Task: estimate the DFT-PBEsol result for trigonal NaCu2LaP2 (P-3m1).
Answer: formation energy -0.73 eV/atom

Q: What does PET-OMat-S (machine-learned potential) give for monoclinic HgZn5STe3Se2 (Pm)?
A: The formation energy is -0.50 eV/atom.

Task: estimate the DFT-r2SCAN result for trigonal CoAgSn2 (P-3m1).
Answer: formation energy 0.11 eV/atom

Task: estimate the DFT-PBEsol result for tetragonal HfZrTiSiSe8 (I-4).
Answer: formation energy -0.87 eV/atom